Computed values

compound; space group; system; theory; remark; result
dissociation step *SiI2(CH3)2 → *SiI2CH3 + *CH3 on the (111) facet of Cu; -; -; RPBE//rev-vdW-DF2; not checked against measurements; ΔrE for separately adsorbed species 1.54 eV
monoclinic HfO2; P21/c, no. 14; Ti_Hf–Mg_Hf complex, total magnetic moment 0 μB for q = -2 and 1 μB for q = -3; DD-r²SCAN; "the pair isn't bound at some charges; such barriers missed their lab check, and real ones can be far lower"; "classical electron trapping barrier from configuration-coordinate potential energy curves, defect charge -2 before capture 0.13 eV; Marcus activation energy for electron capture by the defect in charge state -2 0.14 eV"
an O vacancy near the interface of amorphous La2O3 on amorphous SiO2; -; 1.5 Å into the amorphous La2O3 from interface 2, at a site bonded to 4 La; HSE06 hybrid DFT; "one site in one model; this method missed its lab check"; isotropic 139La hyperfine splitting constant of the atom bearing the most spin density, in the +1 charge state 581.4 MHz
2H-MoS2; P63/mmc; Nb on Mo's site next to P on S's site, 2H polytype, at the measured lattice, charge 0, atom: Nb with 5 S at 2.44 to 2.45 Å and 1 P at 2.46 Å, part of the defect; PBEsol ΔSCF on r²SCAN geometries; such values missed their lab check, which had only other elements; Nb 3d BE shift referenced to the niobium-on-molybdenum defect with charge -1 0.03 eV
gas-phase oxidative addition Rh(hfac)(CO)2 + N2H4 → Rh(hfac)(NH2)2(CO)2; -; hfac: hexafluoroacetylacetonate; ωB97M-V//ωB97X-D3(BJ); "this method missed its lab check on transition metals' reaction enthalpies; a species has a lower, rearranged form"; "ΔHr(T = 298 K) 23.8 kJ/mol; ΔG of reaction at 100 °C and 1 bar 81.2 kJ/mol; ΔG of reaction at 200 °C and 1 bar 96.5 kJ/mol; ΔG of reaction at 300 °C and 1 bar 111.3 kJ/mol; ΔG of reaction at 400 °C and 1 bar 125.8 kJ/mol"
elementary step HCOOH* + Br* → HCOO* + HBr* on W(110); -; -; optB88-vdW//rev-vdW-DF2; not checked against measurements; ΔrE for separately adsorbed species 1.38 eV
Ge(111) surface with each topmost Ge atom bonded to one H atom; -; etch step (*Ge)GeBr3 + H2O(g) → *GeH + GeBr3(OH)(g) (H2O breaking the last Ge-Ge back bond), 1.25 nm² supercell; HSE06-D3(BJ)//r²SCAN+rVV10; its k-points omit Γ, so the gap may be too wide; "calculated initial thin-slab band gap including surface states 1.82 eV; slab valence band maximum (VBM) including surface states, relative to vacuum, before reaction -5.46 eV; pre-reaction lowest unoccupied energy level of the slab with respect to vacuum -3.64 eV; calculated thin-slab E_gap incl. surface states after reaction and desorption of any volatile product 1.82 eV; slab HOMO energy vs. vacuum after reaction, with any gas-phase product removed -4.87 eV; lowest unoccupied orbital energy ε_LUMO of the slab relative to E_vac (post-step, any volatile product removed) -3.05 eV"
ZrSi2; Cmcm, no. 63; C49 phase (c < a < b setting), (100)[001] shear, remaining stress components relaxed to zero; RPBE; "the same calculation in r2SCAN missed its lab check; in r2SCAN an instability sets in before the peak"; ideal shear strength (ISS) taken as the first peak in true stress 16.7 GPa